Task: estimate the an independent-particle absorption spectrum (r2SCAN+U, shifted to G0W0's gap) result for BiCrO3 (space group R3c) (gap: G0W0, wavelength: 193, thickness: 500).
Answer: calculated absorption onset offset E_onset − Eg 0.16 eV, index of refraction at 193 nm 2.20 and birefringence at a wavelength of 193 nm 0.223

Task: estimate the DFT-r2SCAN result for Ag1 Au1 Ge1 Mg1 Te4 (space group I-4, no. 82).
Answer: enthalpy of formation -0.29 eV atom⁻¹

Q: What does r2SCANh give for Mg6HfV2O10 (space group P21/m)?
A: The crystal density is 5.08 g/cm3 and the energy relative to competing phases is 50 meV atom⁻¹.

Q: What does DFT-PBEsol give for In2 Pb1 (space group P-3m1, no. 164)?
A: The calculated band-gap energy is 0.00 eV.

Task: estimate the DFT-HSE06 result for MgAlSbTe (space group Pmn21).
Answer: calculated band-gap energy 2.33 eV

Task: estimate the DFT-r2SCAN result for Al3 La1 O8 Pb2 (space group Pn-3m, no. 224).
Answer: calculated minimum direct energy gap 3.56 eV

Q: What does Meep, on r2SCAN with the gap of HSE06 give for Mg8 N16 Sn7 Ti1 (space group P1, no. 1)?
A: The ER of the wire-grid polarizer (WGP) at 193 nm is 37.8 dB and the wire-grid transmittance T at λ = 193 nm is 25 %.

Q: What does DFT-r2SCAN give for the (110) surface of Tl8Al6Si6O24ClF (space group P23) (remark: may be polar)?
A: The surface energy γ is 1.01 J m⁻².